intergranular diffusion of La along the Σ5 (210)[001] symmetrical tilt boundary in fcc Rh
functional: RPBE
remark: the same calculation in r2SCAN missed its lab check
E(substitutional La) − E(most stable La state there): 1.14 eV
ΔE(La_Rh–V_Rh) vs. the lowest-energy La configuration there: 0.00 eV
relative energy of the La interstitial or interstitialcy, referenced to the most stable La state there: 1.98 eV